First-principles data

[DD-PBE0 on HSE06 geometries] cubic diamond (carbon), substitutional N atom paired with a substitutional B atom, charge -1, spin 1/2, about Cs symmetry, nucleus: C with 4 C at 1.53 to 1.55 Å, 2.36 Å from the atom with the most spin: ¹³C Fermi contact term a = 32.0 MHz, ¹³C anisotropic hyperfine parameter b (A∥ = a + 2b) = 2.26 MHz, net spin within the atom's Voronoi cell = 0.024 electrons